Computed values

According to DFT (r2SCAN), Ta6MnIn in Pm-3 has an average Bader charge of Ta of 0.20 e, an average Bader charge of Mn of -0.36 e and an average Bader charge of In of -0.82 e.

According to DFT (r2SCAN), K3Zn2Cl2F5 in I4/mmm has an average Bader charge of K of 0.87 e, an average Bader charge of Zn of 1.45 e, an average Bader charge of Cl of -0.74 e and an average Bader charge of F of -0.81 e.

According to r2SCAN+rVV10, Ra2IBrF2 in P4mm has an average Bader charge of Ra of 1.66 e, an average Bader charge of I of -0.75 e, an average Bader charge of Br of -0.81 e and an average Bader charge of F of -0.88 e.

According to r2SCAN+rVV10, C16H18N4O4 in P-1 has an average Bader charge of C of 0.39 e, an average Bader charge of H of 0.13 e, an average Bader charge of O of -1.25 e and an average Bader charge of N of -0.92 e.

At the DFT (r2SCAN) level, EuCr2B6 in Immm shows an average Bader charge of Eu of 1.35 e, an average Bader charge of Cr of 0.96 e and an average Bader charge of B of -0.54 e.

At the DFT (r2SCAN) level, V2P in Pnma shows an average Bader charge of V of 0.87 e and an average Bader charge of P of -1.74 e.

According to DFT (r2SCAN), PbMgTeO6 in P-31c has an average Bader charge of Pb of 2.25 e, an average Bader charge of Mg of 1.76 e, an average Bader charge of Te of 3.45 e and an average Bader charge of O of -1.24 e.

According to DFT (r2SCAN), Ni2TiGe in P63/mmc has an average Bader charge of Ni of -0.65 e, an average Bader charge of Ti of 1.49 e and an average Bader charge of Ge of -0.19 e.

At the DFT (r2SCAN) level, Na5Tm4Si4O16F in I-4 shows an average Bader charge of Na of 0.89 e, an average Bader charge of Tm of 2.26 e, an average Bader charge of Si of 3.30 e, an average Bader charge of O of -1.61 e and an average Bader charge of F of -0.85 e.

At the DFT (r2SCAN) level, CoTi6N4 in Cmcm shows an average Bader charge of Co of -1.96 e, an average Bader charge of Ti of 1.56 e and an average Bader charge of N of -1.85 e.

According to DFT (r2SCAN), ZrMnNi6 in P4/mmm has an average Bader charge of Zr of 1.57 e, an average Bader charge of Mn of 0.69 e and an average Bader charge of Ni of -0.38 e.

According to r2SCAN+rVV10, Ba8IrCu2 in C2/m has an average Bader charge of Ba of 0.58 e, an average Bader charge of Ir of -2.09 e and an average Bader charge of Cu of -1.26 e.

According to DFT (r2SCAN), Ta4IrC2 in Cmcm has an average Bader charge of Ta of 1.52 e, an average Bader charge of Ir of -1.99 e and an average Bader charge of C of -2.05 e.

At the DFT (r2SCAN) level, Pd5SiBi in P4/mmm shows an average Bader charge of Pd of -0.31 e, an average Bader charge of Si of 0.97 e and an average Bader charge of Bi of 0.59 e.

According to DFT (r2SCAN), MgPd2Al in P4/mmm has an average Bader charge of Mg of 1.61 e, an average Bader charge of Pd of -1.59 e and an average Bader charge of Al of 1.58 e.

According to DFT (r2SCAN), Ni7Ga in Fm-3m has an average Bader charge of Ni of -0.06 e and an average Bader charge of Ga of 0.44 e.